Simulation summary

Q: What does LAK ΔSCF on r2SCAN geometries give for a Ga atom (neighbours O at 1.85, 1.93, 1.93, 1.96 and 2.09 Å; nearest metal Zn at 3.04 Å; 2.68 Å from the defect) at interstitial H (charge +1; as a hydroxyl; nearest metals In at 2.5 Å, Ga at 2.6 Å, Ga at 2.7 Å, Zn at 2.7 Å and In at 3.0 Å) in non-crystalline InGaZnO4 (remark: not checked against measurements; a learned potential made the glass; without the cell's charged background, about 0.2 eV higher per unit of positive charge)?
A: The core-electron binding energy shift ΔCEBE of Ga 2p from the Ga mean in the defect-free film is -0.10 eV.

Task: estimate the r2SCAN ΔSCF result for a metal with a share of the trapped electrons at an O vacancy (charge 0) in amorphous Ga2O3 (remark: not checked against measurements; a learned potential made the glass; some sites include a lasting rearrangement of the glass).
Answer: mean Ga 2p core-level binding-energy shift over 33 Ga sites (relative to the Ga mean in the defect-free film) -0.29 eV, Ga 2p CLS (min. of 33 Ga sites, site BE minus average Ga BE in the defect-free film) -0.96 eV, highest Ga 2p core-level shift among 33 Ga sites, relative to the mean Ga 2p binding energy of the defect-free film 0.24 eV, 1σ spread of the Ga 2p core-level binding-energy shift over 33 sites where that atom is Ga 0.31 eV, Ga 2p BE shift vs. the defect-free film's Ga mean (average of the 22 sites with 3 O as bonded neighbors) -0.23 eV and Ga 2p BE shift vs. the defect-free film's Ga mean (average of the 10 sites with 4 O as bonded neighbors) -0.38 eV